1. MgBe₃S₂Te₂ (space group No. 160): r²SCAN volume 20.7 Å³ per atom